We ran r²SCAN+rVV10 on a fcc Cu (111)/hexagonal Si3N4 (10-10) junction, coincidence cell 2 and found that its shortest interatomic distance across the interface is 1.99 Å and its interfacial dipole is -0.574 eV.
When Pnma IrSi(010) on P4/nmm LaOF(100) is calculated with r²SCAN+rVV10, the shortest interatomic distance across the interface is 1.67 Å and the interfacial dipole is 2.93 eV.
We ran r²SCAN+rVV10 on a fcc Pt (100)/hexagonal CdS (10-10) junction, coincidence cell 4 and found that its shortest interatomic distance across the interface is 2.27 Å and its interfacial dipole is 0.886 eV.
When a hexagonal Ta2AlC (0001)/hexagonal BN (0001) junction is calculated with r²SCAN+rVV10, the shortest interatomic distance across the interface is 2.24 Å and the interfacial dipole is 1.66 eV.
We ran r²SCAN+rVV10 on a rock-salt NdS (100)/zinc-blende ZnTe (100) junction and found that its shortest interatomic distance across the interface is 2.70 Å and its interfacial dipole is -1.56 eV.
We ran r²SCAN+rVV10 on a fcc Pb (100)/cubic CaO (100) junction and found that its shortest interatomic distance across the interface is 2.95 Å and its interfacial dipole is 1.61 eV.
We ran r²SCAN+rVV10 on P63/mmc Zr(0001) on P4/nmm Ba2OTe(001), fit 2 and found that its shortest interatomic distance across the interface is 3.04 Å and its interfacial dipole is 2.44 eV.
When a hexagonal AuSn (10-11)/half-Heusler LiZnP (110) junction is calculated with r²SCAN+rVV10, the shortest interatomic distance across the interface is 2.38 Å and the interfacial dipole is 0.941 eV.
When Pm-3m HoHg(110) on F-43m SiC(110) is calculated with r²SCAN+rVV10, the shortest interatomic distance across the interface is 2.29 Å and the interfacial dipole is -1.30 eV.
When a cubic Co2MnSi (110)/orthorhombic Bi2S3 (100) junction is calculated with r²SCAN+rVV10, the shortest interatomic distance across the interface is 2.20 Å and the interfacial dipole is 0.229 eV.
We ran r²SCAN+rVV10 on a fcc Ag (110)/rhombohedral Sr2NI (10-14) junction and found that its shortest interatomic distance across the interface is 2.33 Å and its interfacial dipole is 1.61 eV.
We ran r²SCAN+rVV10 on an orthorhombic NbB (010)/orthorhombic Ba2ZnBi2 (010) junction and found that its shortest interatomic distance across the interface is 2.92 Å and its interfacial dipole is 1.52 eV.
When a hexagonal MoC (10-10)/cubic AlAs (110) junction is calculated with r²SCAN+rVV10, the shortest interatomic distance across the interface is 1.96 Å and the interfacial dipole is 1.01 eV.
When P-6m2 ZrTe(10-11) on F-43m SiC(110) is calculated with r²SCAN+rVV10, the shortest interatomic distance across the interface is 2.22 Å and the interfacial dipole is -1.98 eV.
We ran r²SCAN+rVV10 on a hexagonal NiSb (0001)/tetragonal BaO2 (110) junction, coincidence cell 4 and found that its shortest interatomic distance across the interface is 1.75 Å and its interfacial dipole is 3.14 eV.
We ran r²SCAN+rVV10 on a hexagonal Re (10-11)/hexagonal AlN (10-10) junction, coincidence cell 2 and found that its shortest interatomic distance across the interface is 2.00 Å and its interfacial dipole is 1.33 eV.
We ran r²SCAN+rVV10 on a monoclinic TaSb2 (001)/paraelectric BaAl2O4 (0001) junction and found that its shortest interatomic distance across the interface is 2.19 Å and its interfacial dipole is 0.947 eV.
When a bcc W (100)/SiO2 (001) (I-42d) junction is calculated with r²SCAN+rVV10, the shortest interatomic distance across the interface is 2.06 Å and the interfacial dipole is -2.14 eV.
When a tetragonal NbP (103)/hexagonal CdSe (10-10) junction is calculated with r²SCAN+rVV10, the shortest interatomic distance across the interface is 2.46 Å and the interfacial dipole is 0.0432 eV.
We ran r²SCAN+rVV10 on a cubic CsBr (110)/cubic Si (111) junction, coincidence cell 4 and found that its shortest interatomic distance across the interface is 2.44 Å.
We ran r²SCAN+rVV10 on P42/mnm TaO2(100) on I41/amd Mo2N(101) and found that its shortest interatomic distance across the interface is 2.02 Å and its Φ(film) − Φ(substrate) is 0.604 eV.
We ran r²SCAN+rVV10 on a cubic TiN (100)/trigonal MgAl2C2 (0001) junction and found that its shortest interatomic distance across the interface is 2.03 Å and its interfacial dipole is -0.454 eV.
We ran r²SCAN+rVV10 on Fm-3m Au(100) on R-3m NaTlO2(10-14) and found that its shortest interatomic distance across the interface is 2.33 Å and its interfacial dipole is 1.02 eV.
When a tetragonal TiAl3 (001)/orthorhombic BaAu2P4 (001) junction is calculated with r²SCAN+rVV10, the shortest interatomic distance across the interface is 2.44 Å.